Computed values

* Fr6H2BrCl3 in Cm, -1.5% biaxial strain in the (100) plane: PET-MAD-S 1.6 (machine-learned potential) V/N 39.9 Å3/atom
* In<sub>3</sub>Ti in #139: rev-vdW-DF2 ΔH<sub>f</sub> -0.04 eV atom⁻¹
* Hf<sub>3</sub>Ni in #123: OFR2 DOS near E<sub>F</sub> (about ±0.2 eV) 0.960 states/eV per atom, mean Fermi velocity ⟨v<sub>F</sub>⟩ 2.944 10⁵ m/s
* CdZn4Te4S in I-4: LDA V/N 26.4 Å3/atom
* C<sub>8</sub>GeSi<sub>7</sub> in #216, at the lattice parameters of SnSi<sub>7</sub>C<sub>8</sub>: HSE12 theoretical minimum direct band gap 2.602 eV
* GaInS<sub>4</sub>Zn in #82, at the lattice parameters of ZnInGaSe<sub>4</sub>: PBEsol theoretical bandgap 1.32 eV
* As<sub>2</sub>B<sub>4</sub>PSb in #25: r2SCAN ρ 5.062 g cm⁻³, mean NN distance 2.036 angstrom, length of lattice vector a 3.420 angstrom, unit-cell parameter b 6.860 angstrom, cell length c 4.835 angstrom, B-site bond length averaged over the 4 nearest neighbours 2.100 angstrom
* GaMnSi in #139, (001) plane strained biaxially by +2%: r2SCAN strain perpendicular to the (001) plane -1.138 %
* Co<sub>2</sub>NbSi<sub>2</sub>Ta in #115, (001) plane strained biaxially by -1.5%: HSE06 (remark: doubtful: the step to a band edge, which was taken from another method's bands, may not hold here) theoretical minimum direct band gap 1.999 eV
* ordered K0.25Rb0.75SrAs in I4mm, tetragonal: r2SCAN hole conductivity effective mass (directional harmonic mean) 0.893 m₀, highest Gamma-point phonon wavenumber of the calculated cell 168.5 1/cm
* AlIr<sub>2</sub>VY in #119: PBEsol (remark: without LO-TO splitting) maximum zone-center phonon frequency (no LO-TO splitting) 352 1/cm
* KNaH4N2 in Pm: r2SCAN (remark: doubtful: the cell and its end members may not have kept one structure) energy relative to the composition-weighted average of KH<sub>2</sub>N and NaH<sub>2</sub>N in their P21/m forms 24.84 meV atom⁻¹
* HfSn<sub>2</sub>Ti in #123: PBEsol (remark: doubtful) c-axis Drude plasma frequency 4.248 eV
* AlC<sub>2</sub>Hf<sub>4</sub>Se in #187: PET-OMAD-S (machine-learned potential) lowest optical phonon frequency at Γ (imaginary shown as negative) 62.76 1/cm
* Al<sub>5</sub>As<sub>4</sub>Sb in #82: r2SCAN hole conductivity effective mass (directional harmonic mean) 0.257 m₀
* BeMgTe<sub>3</sub>Zn in #44: r2SCAN highest Gamma-point phonon wavenumber of the calculated cell 448.6 1/cm
* Al<sub>4</sub>As<sub>3</sub>GaP<sub>2</sub> in #119, under uniaxial strain of +1.5% in the [110] direction: PBEsol lowest optical phonon frequency at Γ (imaginary shown as negative) 71.76 1/cm, relative permittivity ε<sub>r</sub> (electronic contribution, averaged over directions) 9.564, directionally averaged long-wavelength refractive index 3.092
* La2InN in P63/mmc: PBEsol ΔH<sub>f</sub> -0.86 eV atom⁻¹
* Pt<sub>2</sub>S<sub>2</sub>Se<sub>4</sub>Zr in #12: HSE06 (remark: doubtful: it includes the strain energy of another functional's geometry) ΔH<sub>f</sub> -0.77 eV atom⁻¹
* KRbZnSnTe4 in I222: r2SCAN V/N 34.9 Å3/atom
* OSc<sub>6</sub> in #162, under uniaxial strain of -4.5% in the [0001] direction: AM05 DOS near E<sub>F</sub> (about ±0.2 eV) 1.353 states/eV per atom, energy difference ΔE with respect to the unstrained lattice 15.72 meV atom⁻¹, σ<sub>uniaxial</sub> (tensile > 0) -5.635 GPa
* GePdTi in #189, (0001) plane strained biaxially by +1.2%: PBEsol (remark: without LO-TO splitting) maximum zone-center phonon frequency (no LO-TO splitting) 262 1/cm
* InSe<sub>2</sub>SnZn<sub>3</sub> in #166: HSE06 V/N 20.8 Å3/atom
* Al<sub>3</sub>AsNP in #156, (11-20) plane strained biaxially by +0.5%: PET-OMAD-S (machine-learned potential) V/N 17.6 Å3/atom
* ScPtPdIn in F-43m: BEEF-vdW lowest optical phonon frequency at Γ (imaginary shown as negative) 80.71 1/cm
* Al<sub>5</sub>CuTi<sub>2</sub> in #123: mBEEF (remark: doubtful: it includes the strain energy of another functional's geometry) ΔH<sub>f</sub> -0.28 eV atom⁻¹
* Ga<sub>2</sub>HfPd in #123: N12 ΔH<sub>f</sub> -0.64 eV atom⁻¹
* Br<sub>2</sub>Cl<sub>4</sub>Cs<sub>2</sub>Hf in #139: r2SCAN (remark: without LO-TO splitting) maximum zone-center phonon frequency (no LO-TO splitting) 308 1/cm
* PtPd2 in P-3m1, +3% biaxial strain in the (0001) plane: HSE06 DOS near E<sub>F</sub> (about ±0.2 eV) 1.109 states/eV per atom, mean Fermi velocity ⟨v<sub>F</sub>⟩ 4.264 10⁵ m/s, energy difference ΔE with respect to the unstrained lattice 18.78 meV atom⁻¹, average in-plane stress (σ<sub>xx</sub> + σ<sub>yy</sub>)/2 (tensile > 0) 6.481 GPa
* ordered CdS$_{0.2}$Se$_{0.2}$Te$_{0.6}$ in R3m, #160, under uniaxial strain of +1.6% in the [0001] direction: optB88-vdW V/N 32.6 Å3/atom
* In<sub>2</sub>Zr in #70: LDA DOS near E<sub>F</sub> (about ±0.2 eV) 1.033 states/eV per atom
* Al<sub>2</sub>InN<sub>3</sub> in #156: SevenNet-l3i5 (machine-learned potential) (remark: without LO-TO splitting) maximum zone-center phonon frequency (no LO-TO splitting) 801 1/cm